Within SevenNet-0 (machine-learned potential), Cd substituting for Al (next to 4 Rh and 4 Ru) in Ru3RhAl4 (space group P4/mmm) (1 in 16) is found to have a substitution energy E_sub of 2.63 eV.

L12 VPd3 was studied in DFT-LDA, where its magnetization M equals 0.30 μ_B/atom.

Within DFT (PBEsol), TaAlN2 (space group P3m1) is found to have a ΔH_f of -0.96 eV atom⁻¹.

Within r2SCAN meta-GGA, Y2TaNbN4O2 (space group Pm) is found to have a ΔH_f of -2.16 eV atom⁻¹.

Within r²SCAN+SOC, In3GaBi4 (space group P-43m) is found to have a near-Fermi-level density of states (DOS, window half-width ≈ 0.4 eV) of 0.396 states/eV per atom.

Within HSE06 hybrid DFT, the point defect In_Pd (13-fold site) in Pd6CuSn2 (space group P4_2/mnm) (1 out of 24) (remark: doubtful: it includes the strain energy of another functional's geometry) is found to have a substitution energy E_sub of 0.89 eV.

Within HSE03, MgY3Ir2(101) surface (space group P4/mmm) (9.9 Å slab) is found to have a vacuum work function of 3.47 eV.

Within r2SCAN meta-GGA, Zr2NiSi2(010) surface (space group C2/m) (5.8 Å slab) is found to have a near-Fermi-level density of states (DOS, window half-width ≈ 0.2 eV) of 0.807 states/eV per atom.

The point defect Bi_Si (site 4 of 5) in Si5C7 (space group Pmm2) (1 out of 20) was studied in r2SCAN meta-GGA, where its lattice constant a equals 2.969 angstrom, its b equals 3.030 angstrom, its c-axis lattice parameter equals 13.46 angstrom, its mean dopant–neighbour distance over the 4 closest atoms equals 2.179 angstrom and its change in average atomic volume equals 2.947 %.

Ba4Zn2PNAs2 (space group Pm) was studied in AM05 (remark: doubtful: it includes the strain energy of another functional's geometry), where its energy of mixing ΔE_mix (reference states: Ba2ZnNAs and Ba2ZnPAs, both in space group P21/m) equals 14.90 meV atom⁻¹.

Within r²SCAN+SOC, the point defect N_i⁰ in Sc5BiTe4 (space group Immm) (calculated in a cell of 30 atoms) is found to have a near-Fermi-level density of states (DOS, window half-width ≈ 0.4 eV) of 0.611 states/eV per atom.

Within DFT (PBEsol), the (110) surface of YbCeSe3 (space group Cmcm) (3.8 Å film) (remark: doubtful) is found to have an ionization potential of 4.99 eV.

Within mBEEF, the point defect Nb_Sc (13-fold site) in Sc3CoAu2 (space group P4/mmm) (1 out of 12) is found to have a near-Fermi-level density of states (DOS, window half-width ≈ 0.4 eV) of 0.599 states/eV per atom, a spin polarization ratio near the Fermi energy of 8.08 % and a maximum local spin moment of 1.507 μB.

Fr2WOCl5(100) surface (space group I4mm) (7.1 Å slab) was studied in DFT (PBEsol), where its near-Fermi-level density of states (DOS, window half-width ≈ 0.2 eV) equals 0.538 states/eV per atom.

La2Pd2Sn(100) surface (space group P4/mbm) (11.7 Å slab) was studied in DFT (PBEsol), where its calculated energy band gap equals 0.00 eV.

The (100) surface of NbNi2 (space group Cmcm) (7.8 Å film) was studied in DFT (PBEsol), where its calculated energy band gap equals 0.00 eV.

Ge substituting for C in Al2CS (space group P-4m2) (1 in 8) was studied in r2SCAN meta-GGA, where its lattice constant a equals 3.505 angstrom, its c-axis lattice parameter equals 5.170 angstrom, its mean dopant–neighbour distance over the 4 closest atoms equals 2.353 angstrom and its change in average atomic volume equals 4.720 %.

The point defect In_Zr in Zr4Co7Ge6 (space group Im-3m) (1 out of 8) was studied in HSE06 hybrid DFT, where its near-Fermi-level density of states (DOS, window half-width ≈ 0.4 eV) equals 0.432 states/eV per atom.

Within HSE06 hybrid DFT, Mg3AgZn8 (space group P3m1) is found to have a near-Fermi-level density of states (DOS, window half-width ≈ 0.4 eV) of 0.196 states/eV per atom.

Ca2Pd3Sb2(100) surface (space group C2/m) (5.0 Å slab) was studied in MS-PBEl, where its calculated energy band gap equals 0.00 eV.

The point defect Bi_Nb in orthorhombic potassium niobium oxide (1 out of 6) was studied in BEEF-vdW (remark: doubtful: it includes the strain energy of another functional's geometry), where its substitution energy E_sub equals 7.39 eV.

Within rMS-RPBEl, FePd6Al (space group P4/mmm) is found to have a near-Fermi-level density of states (DOS, window half-width ≈ 0.4 eV) of 0.752 states/eV per atom, a spin polarization ratio near the Fermi energy of -11.04 % and a maximum local spin moment of 3.439 μB.

Si substituting for P in InGaPSb (space group P3m1) (1 in 9) was studied in r2SCAN meta-GGA, where its lattice constant a equals 4.234 angstrom, its c-axis lattice parameter equals 7.034 angstrom, its mean dopant–neighbour distance over the 4 closest atoms equals 2.512 angstrom and its change in average atomic volume equals 0.316 %.

TaIr4Al5 (space group P4/mmm) was studied in r2SCAN meta-GGA, where its near-Fermi-level density of states (DOS, window half-width ≈ 0.4 eV) equals 0.243 states/eV per atom.

The point defect Co_Bi in tetragonal zircon bismuth orthovanadate (dopant: Co, 12.5%) was studied in DD-r²SCANH, where its calculated max. energy gap near E_F equals 2.894 eV, its calculated E_gap (HOMO-LUMO) equals 2.894 eV, its net spin magnetisation per cell equals 4 μB and its maximum local spin moment equals 3.176 μB.

Within DFT (PBEsol), the point defect Hg_Cu in CuCNS (space group P6_3mc) (1 out of 8) is found to have a calculated E_gap (HOMO-LUMO) of 0.000 eV.

Within r2SCAN meta-GGA, the (010) surface of PtPdTe2Se2 (space group Pc) (6.5 Å film) is found to have an avg. NN distance r_NN of 2.575 angstrom, a vertical distance between the film's topmost and bottommost nuclei of 5.124 angstrom and a closest atom–atom distance of 2.533 angstrom.

Within rev-vdW-DF2, a 2D form of Ge2O3 (space group R-3) (2L) is found to have a conduction band minimum below the vacuum level of 2.62 eV.

The point defect W_In in InGaO3 II (1 out of 8) was studied in TASK, where its net spin magnetisation per cell equals 2.938 μB and its maximum local spin moment equals 2.368 μB.

Within DFT (PBEsol), the point defect Cu_Sr⁰ in alpha-Sr2CuB2O6 (calculated in a cell of 44 atoms) (remark: doubtful: the moment doesn't fit the electron count, so bands are partly filled on this k-mesh) is found to have a net spin magnetisation per cell of 4.486 μB and a maximum local spin moment of 0.578 μB.

MgZn4S3Te2 (space group R3m) was studied in DFT-LDA (remark: doubtful: the gap is so narrow that the bands may be inverted), where its average electron effective mass equals 0.12 m_0.

ZrU3S4Se4 (space group Pm) was studied in r2SCAN meta-GGA, where its ΔH_f equals -1.68 eV atom⁻¹.